HISS run on Si DB (SiO2≡Si•) near the SiO₂/strained Si₀.₇₅Ge₀.₂₅(110) interface (Si₀.₇₅Ge₀.₂₅ lattice-matched to Si), 1.4 Å into the amorphous SiO2 from interface 1, total charge 0, reaction: Si-F + H2O → Si-OH + HF (remark: one path at one site in one model; an end point may not be fully relaxed; not checked against measurements) finished: E_TS − [E(neutral passivated site) + E(H₂O, gas)] = 1.31 eV, FS energy vs. lone neutral passivated center and H₂O(g) = 0.26 eV